Calculated properties

r²SCAN predicts that wurtzite-structure Al0.75Sc0.25N containing 4.17 at.% zinc and 4.17 at.% hafnium relative to total cations (stress-free, one quasi-random Al32Sc12Hf2Zn2N48 cell) (remark: the same calculation in r2SCAN+rVV10 missed its lab check) has an optical permittivity perpendicular to c of 4.97 and an optical permittivity along c of 5.21. GGA-PBEsol predicts that P at the Mo(110)/TaN(0001) coincidence interface with Ta-terminated WC-type TaN (one solute atom per 1.05 nm², matched at 15:14 surface cells, rotated by 0.4°, TaN strained by 1.4% and -0.7%) (remark: the same calculation in r2SCAN missed its lab check; an idealized interface, with no sites tried inside the TaN) has a Rice-Wang change in the work of separation per solute atom (negative if embrittling) (solute on the Mo fracture surface) of -1.49 eV. r²SCAN ΔSCF predicts that an O atom (of a hydroxyl; neighbours Zn at 1.98 Å (which has 4 O), In at 2.20 Å (6 O), In at 2.46 Å (6 O); H at 0.980 Å; 0.98 Å from the defect) at interstitial H (charge +1; as a hydroxyl; nearest metals Zn at 2.4 Å, In at 2.7 Å, In at 2.9 Å, Zn at 2.9 Å and In at 2.9 Å) in InGaZnO4 in the amorphous state (remark: a learned potential made the glass; includes a lasting rearrangement of the glass; without the cell's charged background, about 0.2 eV higher per unit of positive charge) has a core-level O 1s binding-energy shift (relative to its element's mean in the defect-free film) of 1.44 eV. rev-vdW-DF2 predicts that the surface reaction C2H2_ads → CHC_ads + H_ads on single-crystal Rh(111) has a C-H distance in the transition state (breaking bond) of 1.61 Å, a magnitude of the transition state's imaginary frequency (rigid slab) of 888 cm-1, a net Bader charge on the adsorbate in the transition state of -0.44 e and a zero-point correction to the forward barrier of -0.17 eV. r²SCAN+rVV10 predicts that the band of the Si-N stretch of NH2 bonded to Si (mixed with the motion of the slab's own bonds; one mode per cell) at the reacting site before the step N-H* + SiMe3Cl → N-SiMe2Cl* + CH4 on β-Si3N4(0001) with surface densities of 6.0 nm⁻² for NH2 and 6.0 nm⁻² for NH (1.5 nm² cell) has a mean length of the stretching bonds of 1.728 Å, a Cartesian force constant between the bond's two atoms (along the bond) of 20.2 eV/Å² and a share of the named motion in the band of 69 %. scalar-relativistic MP2 predicts that a free pair of neutral technetium and iridium atoms (lowest electronic state found, relative to the separate atoms) (remark: not checked against measurements; lacks spin-orbit coupling, which matters here; far from CCSD(T), as second order isn't enough) has an interaction energy (1.5 Å apart) of 13.20 eV and an interaction energy (1.6 Å apart) of 4.873 eV. r²SCAN + T-matrix and Boltzmann transport gives S at the As position in AlAs (charge +1, no free-carrier scattering, 1e20 defects/cm³) (remark: this method missed its lab check on dopants that give free carriers; the defect's scattering is probably a little low) a mean phonon-defect scattering rate (0.5 THz) of 0.0054 ns⁻¹, a mean phonon-defect scattering rate (1 THz) of 0.091 ns⁻¹, a mean phonon-defect scattering rate (1.5 THz) of 0.51 ns⁻¹, a mean phonon-defect scattering rate (2 THz) of 2.1 ns⁻¹, a mean phonon-defect scattering rate (3 THz) of 22 ns⁻¹ and a mean phonon-defect scattering rate (4 THz) of 50 ns⁻¹. scalar-relativistic r²SCAN gives an isolated pair of neutral Re and Pt atoms (lowest electronic state found, spin-unrestricted) a net number of unpaired spins (1.6 Å apart) of 1, a net number of unpaired spins (1.8 Å apart) of 5, a net number of unpaired spins (2 Å apart) of 5 and a net number of unpaired spins (2.2 Å apart) of 5. GGA-PBEsol predicts that interstitial Al in Al3Zr [I4/mmm, #139] (D023 structure) (remark: the same calculation in r2SCAN missed its lab check on diffusion in compounds; a lower path may exist) has a migration barrier (along c) of 1.35 eV and an activation energy of diffusion, formation plus migration (along c, stoichiometric crystal at 300 °C) of 3.72 eV. r²SCAN+rVV10 predicts that the reaction Al-N + HF → Al-F + H-N of one molecule with one Al-N bond in AlN in the amorphous state (at one 2.09 Å bond picked for a low transition state, with the attacked Al bonded to 4 N, and the leaving N to 4 Al at angles of 107°, 107° and 130° to the bond) (remark: a learned potential made the glass; other bonds change too; the molecule falls apart with no barrier) has a zero-point correction to the reaction energy (from the free gas and the empty glass) of 0.13 eV. r²SCAN gives Hf4CuP [P4/mcc] (r2SCAN structure) a product ρλ of resistivity and mean free path (constant mean free path, along a) of 18.8 ×10⁻¹⁶ Ω m², a product ρλ of resistivity and mean free path (constant mean free path, along c) of 12.5 ×10⁻¹⁶ Ω m² and a product ρλ of resistivity and mean free path (constant mean free path, from the conductivity's mean over directions) of 16.1 ×10⁻¹⁶ Ω m². HSE06 on r²SCAN+rVV10 geometries gives a free-standing (100) film of 8 cation layers cut from non-polar orthorhombic (Pbcn) HfO2 (indexed on a 4.9 × 5.7 × 5.2 Å cell, bare) (remark: not checked against measurements) a surface energy (mean of both faces) of 1.94 J/m2, an energy relative to the bulk monoclinic (P21/c) phase of 514.6 meV per cation, an energy of the crystal that it was cut from relative to the bulk monoclinic (P21/c) phase of 65.5 meV per cation and a magnitude of the difference between its faces' vacuum levels of 0.00 eV. r²SCAN predicts that an O atom (of a hydroxyl; neighbours Zn at 1.94 Å (which has 4 O), Zn at 2.22 Å (5 O), In at 2.26 Å (6 O); H at 0.991 Å; 0.99 Å from the defect) at interstitial H (charge +1; as a hydroxyl; nearest metals Zn at 2.2 Å, Zn at 2.3 Å, Zn at 2.4 Å, In at 2.8 Å and In at 2.9 Å) in amorphous phase of In-Ga-Zn-O with 5:1:6 cation stoichiometry (remark: not checked against measurements; a learned potential made the glass; without the cell's charged background, about 0.2 eV higher per unit of positive charge; with the core hole its sign may differ) has an initial-state O 1s binding-energy shift (relative to its element's mean in the defect-free film) of 0.66 eV and an initial-state O 1s binding-energy shift (relative to the same atom without the defect) of 1.33 eV. PBEsol + a Boltzmann size-effect model predicts that B20 CoSi [P213, #198] (averaged over orientations, single crystal with fully diffuse surfaces) (remark: not checked against measurements; its bulk resistivity comes from a calculation that missed its lab check; leaves out conduction by topological surface states) has a square-wire resistivity at 295 K (5 nm wide) of 304 μΩ cm, a square-wire resistivity at 295 K (10 nm wide) of 194 μΩ cm, a square-wire resistivity at 295 K (20 nm wide) of 134 μΩ cm and a square-wire resistivity at 295 K (50 nm wide) of 93.5 μΩ cm. transition-state theory on r²SCAN+rVV10 gives the reaction Si-Si + H2O → Si-OH + H-Si of one molecule with one Si-Si bond in SiN:H (Si-rich, amorphous, H content 13 at.%, model Si52N56H16) (at one 2.5 Å bond picked as typical, with the attacked Si bonded to 3 N and 1 Si, and the leaving Si to 3 N and 1 Si at angles of 81°, 109° and 133° to the bond) (remark: not checked against measurements; the glass is a bond-switching model; the attacked bond doesn't fully break; no tunnelling or back reaction) a log10 of the prefactor in s⁻¹ (including the zero-point term, 25 °C) of 13.6, a log10 of the rate constant in s⁻¹ (once the molecule is beside the bond, 400 °C) of -4.1, a log10 of the rate per bond in s⁻¹ (in equilibrium with the gas at 1 bar, 400 °C) of -6.2, a log10 of the prefactor in s⁻¹ (including the zero-point term, 400 °C) of 12.3, a log10 of the rate constant in s⁻¹ (once the molecule is beside the bond, 900 °C) of 2.4 and a log10 of the rate per bond in s⁻¹ (in equilibrium with the gas at 1 bar, 900 °C) of -1.5. GGA-PBEsol gives interstitial C at the Σ27 35.4° asymmetric GB (1 -4 1)/(-11 -4 5) in fcc Cu (site ranked 22 of 65 from the most stable by a learned potential, 1.23 solute atoms per nm²) (remark: not checked against measurements) a segregation energy from its most stable site in bulk Cu (negative if bound) of -0.67 eV. ωB97M-V//r²SCAN+rVV10 predicts that the reaction Zn(acnac)2* + 2 H* (on O) → Zn vacancy holding 2 H + Zn(acnac)2(g) (acnac = 4-iminopent-2-en-2-olate) at a top Zn atom (originally bonded to 3 O) on bare wz-ZnO(10-10) (1.34 nm² cell) (remark: not checked against measurements; a state may be metastable; crowded by its periodic images) has a desorption energy of the etch product of 3.57 eV. ωB97M-V//ωB97X-D3(BJ) gives gaseous HfCl2(OAc) (name: (acetato)dichlorohafnium) (remark: not checked against measurements) an adiabatic electron affinity of 1.08 eV. r²SCAN ΔSCF on r²SCAN+rVV10 geometries gives a surface Si atom (bonded to 4 Ni and Si, and to Si of the adsorbate; 0.2 Å above the adsorbate-free surface's top heavy atom) beside reacted SiMe3F (split into C3H9Si (on Si) and F (on Si)) on pristine (010) facet of Pnma NiSi (smallest lattice constant b) (coverage 0.89 per nm²) (remark: its lab check passed, but had no case like this; the thin slab distorts; the surface is metastable, as it has a lower form; other products may be lower) a core-level Si 2p3/2 binding energy (from the Fermi level, calibrated to one measured line) of 98.89 eV, a core-level Si 2p3/2 binding-energy shift (relative to the substrate's own line) of -0.68 eV, an initial-state part of the Si 2p3/2 shift (relative to the substrate's own line) of -0.68 eV and a final-state (screening) part of the Si 2p3/2 shift (relative to the substrate's own line) of 0.00 eV. rev-vdW-DF2 on r²SCAN+rVV10 geometries gives one N2 molecule in P-doped silica glass (PSG, atomic P/Si = 1/8, Si32P4O74 supercell) (at one cell's lowest site, centred 3.13 Å from the nearest atom of the undisturbed glass, closest contact N to O 3.08 Å) (remark: not checked against measurements; the glass is a bond-switching model) a solution energy (from the free gas, negative if bound) of -0.24 eV. PBEsol + Boltzmann transport with a constant mean free path predicts that LaOs4Sb12 [Im-3] (r2SCAN structure) (remark: the same calculation in r2SCAN missed its lab check) has an apparent carrier density from the size of the mean Hall coefficient at 295 K of 0.322 ×10²² cm⁻³ and a Hall mobility at 295 K per nm of mean free path of 5.64 cm²/(V s). PBE0-D3(BJ)//ωB97X-D3(BJ) gives the gas-phase dissociative ionization e⁻ + Mo(CO)4(PH3) → Mo(CO)3(PH3) + CO⁺ + 2 e⁻ (remark: not checked against measurements) a thermochemical threshold energy at 0 K of 15.71 eV. r²SCAN gives Al-doped polar orthorhombic Hf0.5Zr0.5O2 (Pca2₁) with Al on 6.25% of cation sites and charge-compensating vacancies on 1.56% of O sites ((001) film at -3% biaxial strain, one quasi-random Hf15Zr15Al2O63 cell, uniform polarization reversal with the polar and spacer layers swapping roles) (remark: the same calculation in r2SCAN+rVV10 missed its lab check; real films switch at far lower fields) an intrinsic coercive field from the path's steepest slope (forward) of 9.6 MV/cm and an intrinsic coercive field from the path's steepest slope (backward) of 5.6 MV/cm. HSE06 ΔSCF predicts that the mean line of the regular Si atoms inside the Si0.75Ge0.25 in a stack of HfO2/SiO2/strained-Si0.75Ge0.25(001) stack (Si in-plane lattice parameter) (remark: one small model of the interface; the alloy is an ordered stand-in) has a core-level Si 2p binding energy (from the valence band maximum of Si0.75Ge0.25, calibrated to one measured line) of 99.41 eV. r²SCAN+rVV10 predicts that perovskite SrHfO3 with 1 Hf for Sr and 1 Sr vacancy in 8 formula units (lowest arrangement found, stress-free, space group Pmm2) (remark: not checked against measurements) has a mean bond length of Sr of 2.643 Å, a shortest bond of Sr of 2.391 Å, an effective coordination number of Sr of 8.1, a largest displacement of Sr from its ideal site of 0.18 Å, a mean bond length of Hf of 2.084 Å and a shortest bond of Hf of 1.997 Å. GGA-PBEsol predicts that Ir_2 on Cl-terminated Si(100)-(2×1), one Cl per dimer atom (lowest form found, including any reaction with the surface) (remark: the same calculation in r2SCAN+rVV10 missed its lab check; an atom lies within the surface; may include a change of the surface itself; includes the cost of raising sunken adatoms to the surface; it reacts with the surface, and a lower structure may well be missing) has a binding energy per atom against isolated adatoms (positive if bound) of 0.06 eV. PBE0-D3(BJ) on r²SCAN+rVV10 geometries gives one triplet O2 molecule in Si2N2O in the amorphous state (at one cell's lowest site, centred 2.58 Å from the nearest atom of the undisturbed glass, closest contact O to O 2.54 Å) (remark: not checked against measurements; a learned potential made the glass; the search can miss sites where the gas takes an electron or reacts) a solution energy (from the free gas, negative if bound) of 0.14 eV. r²SCAN molecular dynamics gives one impact of a neutral 15 eV Ar atom on clean Ru(0001) (incident along the normal, aimed at a point 0.1 Å from the middle of the widest gap between the top atoms, on a line that passes 1.46 Å from Ru at the top and 1.58 Å from Ru at the top, slab at 0 K, depths below the host's highest atom, negative above it) (remark: one trajectory, not a mean) a kinetic energy of the projectile (at 1.3 fs) of 15.03 eV, a kinetic energy of the projectile (at 8.9 fs) of 14.98 eV, a kinetic energy of the projectile (at 16.6 fs) of 14.64 eV, a kinetic energy of the projectile (at 24.4 fs) of 13.28 eV, a kinetic energy of the projectile (at 33.1 fs) of 8.72 eV and a kinetic energy of the projectile (at 39.9 fs) of 3.06 eV. B2GP-PLYP-D3(BJ)//ωB97X-D3(BJ) gives the dissociation of SnHI into SnH and I in the gas phase (remark: not checked against measurements) a bond dissociation energy at 0 K of 2.75 eV. r²SCAN+rVV10 on r²SCAN geometries gives Tl dissolved interstitially in a-SiCN:H with 39% H (mean over cells' lowest sites) (remark: not checked against measurements; the glass is a bond-switching model; a charge between them is left out, as it didn't stay on the guest; inside a band) a transition level above valence band (+3/+1) of -0.47 eV. r²SCAN-D4//ωB97X-D3(BJ) predicts that gaseous Cl2O (name: dichlorine monoxide) has an adiabatic ionization energy of 10.45 eV. ωB97X-D3(BJ) predicts that gaseous Bi(OtBu)⁺ (doublet, cation of: (tert-butoxo)bismuth) has a zero-point energy of 3.423 eV.